Computed values

| compound | symmetry | system | method | remark | work function [eV] |
|---|---|---|---|---|---|
| La4PdZn | P4/mcc | (101) surface, 9.3 Å film | DFT-HSE06 | - | 2.83 |
| TiMoC | R3m | (11-20) surface, 9.1 Å film | DFT-r2SCAN | - | 3.31 |
| AuHf | #129 | (001) facet, d_slab = 18.8 Å | DFT (LDA) | - | 3.64 |
| VMo6 | #166 | (0001) facet, d_slab = 12.6 Å | DFT-r2SCAN | - | 3.97 |
| Ni3Ge | #59 | (100) facet, d_slab = 8.1 Å | DFT (LDA) | - | 5.08 |
| Y2Al3Si2 | #12 | (001) facet, d_slab = 19.3 Å | DFT-r2SCAN | - | 3.75 |
| Nb2Pd | #69 | (100) facet, d_slab = 3.6 Å | mBEEF | - | 3.91 |
| Ti2WAl | #225 | (110) facet, d_slab = 8.9 Å | DFT-PBEsol | - | 4.47 |
| VP4 | - | slab model of the (001) surface, approx. thickness 8 Å, Sb instead of the outermost P | BLYP | doubtful: this method may have relaxed the cell to another structure than the given one | 4.24 |
| V3Mo8 | #12 | (100) facet, d_slab = 14.1 Å | DFT (LDA) | - | 4.59 |
| Ca2RuZn6 | #164 | (0001) facet, d_slab = 17.4 Å | DFT-r2SCAN | - | 3.78 |
| ScAuAgGa | - | (110) film, about 9 Å thick, with Zn for the outermost Ag | DFT (LDA) | - | 4.33 |